Crystal	Space group	Method	E_form [eV per atom]
monoclinic Hf5MgN6	C2/m	r2SCAN	-1.87